First-principles data

trigonal Ni9HfTi8 [P31m] by WC (remark: doubtful: it includes the strain energy of another functional's geometry) -> E_f -0.37 eV per atom
orthorhombic Fr4RbBr5 [Immm] by optPBE-vdW (remark: doubtful: it includes the strain energy of another functional's geometry) -> E_f -1.99 eV per atom
rhombohedral Ba5Sr2 [R-3m] by SevenNet-0 (machine-learned potential) -> E_f 0.00 eV per atom
La3Pt4Zn4 [Immm] by PET-OMAD-S (machine-learned potential) -> E_f -0.86 eV per atom
orthorhombic V5Ru6Zn [Cmmm] by PBEsol -> E_f -0.27 eV per atom
hexagonal V4AuCuC2 [P-6m2] by r²SCAN -> E_f -0.38 eV per atom
orthorhombic TaCo6Al5 [Cmmm] by HSE06 (remark: doubtful: it includes the strain energy of another functional's geometry) -> E_f -0.47 eV per atom
tetragonal InSn2 [I4/mmm] by OFR2 -> E_f 0.11 eV per atom
tetragonal VMn2Zn [P4/mmm] by r²SCAN (remark: doubtful) -> E_f -0.21 eV per atom
monoclinic Ba3In2Sb4 [C2/m] by AM05 (remark: doubtful: it includes the strain energy of another functional's geometry) -> E_f -0.78 eV per atom
orthorhombic CaPbCu2As2F2 [Imma] by HSE06 -> E_f -1.33 eV per atom
Pt2NiSi4 [R-3m] by rMS-RPBEl (remark: doubtful: it includes the strain energy of another functional's geometry) -> E_f -0.46 eV per atom
Li4PtO4 [I4/m] by r²SCAN -> E_f -1.55 eV per atom
LaNi2Al5 [Immm] by MACE-MPA-0 (machine-learned potential) -> E_f -0.61 eV per atom
monoclinic TaMo2Se6 [Cm], nanosheet, 1 layer by vdW-DF2 (remark: doubtful: it includes the strain energy of another functional's geometry) -> E_f -0.47 eV per atom
hexagonal TiNi2 [P63/mmc] by r2SCAN+rVV10 -> E_f -0.34 eV per atom